First-principles data

Compound	System	Method	Remark	Result
3C-silicon carbide	silicon monovacancy, 3C polytype, charge +1, spin 1/2, about C2v symmetry, nucleus: C with 4 Si at 1.89 to 1.90 Å, 2.94 Å from the atom with the most spin, mean of 4 alike	DD-PBE0 on HSE06 geometries	a lower, rearranged state exists; the state is in doubt; may be spin-contaminated	isotropic ¹³C hyperfine coupling constant 13.9 MHz; dipolar ¹³C hyperfine coupling constant T (A∥ = a_iso + 2T) 3.80 MHz; atomic spin population (Voronoi partitioning) 0.035 electrons
diamond (carbon)	carbon self-interstitial, charge +1, spin 1/2, about D2 symmetry, nucleus: C with 4 C at 1.55 to 1.58 Å, 2.57 Å from the atom with the most spin, mean of 4 alike	r2SCAN on HSE06 geometries	in a test radical the isotropic part was over 25% off the all-electron value	isotropic ¹³C hyperfine coupling constant 5.51 MHz; dipolar ¹³C hyperfine coupling constant T (A∥ = a_iso + 2T) 0.90 MHz